Calculated properties

[r²SCAN+rVV10] PbMn₂Cl₆ (11-20) surface (No. 162), 9.7 Å thin film (remark: doubtful: it includes the strain energy of another functional's geometry): surface energy γ = 0.36 J/m^2
[SG4] Rb₄GaI₅ (100) surface (No. 79), 22.5 Å thin film (remark: doubtful: it includes the strain energy of another functional's geometry): surface energy γ = 0.08 J/m^2
[HSE] LaBS₃ (100) surface (No. 11), 15.1 Å thin film: surface energy γ = 0.19 J/m^2
[HSEsol] Cd3Hg2S3Se2 (C2), (100) surface, 14.1 Å film (remark: doubtful: it includes the strain energy of another functional's geometry): surface energy γ = 0.58 J/m^2
[HSE12s] Cd₃Zn₂S₂Te₃ (11-20) surface (No. 160), 8.5 Å thin film (remark: doubtful: it includes the strain energy of another functional's geometry): surface energy γ = 0.17 J/m^2
[r²SCAN] KTlI₂ (11-20) surface (No. 166), 7.4 Å thin film: surface energy γ = 0.20 J/m^2
[GGA-PBEsol] LuAu₃ (100) surface (No. 59), 7.4 Å thin film: surface energy γ = 1.16 J/m^2
[MACE-MPA-0 (machine-learned potential)] Nb₄V₂C₃ (10-10) surface (No. 157), 4.6 Å thin film: surface energy γ = 2.77 J/m^2
[MACE-MPA-0 (machine-learned potential)] SrAg₂GaS₄ (100) surface (No. 121), 6.7 Å thin film: surface energy γ = 0.24 J/m^2
[r²SCAN] FeIr2Rh (Pmm2), (110) surface, 8.7 Å film (remark: not the ground state; doubtful: it includes the strain energy of another functional's geometry): surface energy γ = 2.23 J/m^2
[optB86b-vdW] SnGeBi2Se5 (Cm), (010) surface, 5.8 Å film (remark: doubtful: it includes the strain energy of another functional's geometry): surface energy γ = 0.27 J/m^2
[LDA] Sc₂CoSi₂ (010) surface (No. 12), 5.9 Å thin film (remark: doubtful: it includes the strain energy of another functional's geometry): surface energy γ = 2.39 J/m^2
[r²SCAN+rVV10] NbCoSi (P4/nmm), (001) surface, 18.5 Å film (remark: doubtful: it includes the strain energy of another functional's geometry): surface energy γ = 2.82 J/m^2
[vdW-DF3-opt1] RuNi₂Cu₂ (10-11) surface (No. 166), 8.8 Å thin film (remark: doubtful: it includes the strain energy of another functional's geometry): surface energy γ = 2.50 J/m^2
[MACE-MPA-0 (machine-learned potential)] Bi₂SbTe (10-10) surface (No. 166), 5.3 Å thin film: surface energy γ = 0.21 J/m^2
[MS0] SrHfPt (100) surface (No. 129), 7.0 Å thin film (remark: doubtful: it includes the strain energy of another functional's geometry): surface energy γ = 1.20 J/m^2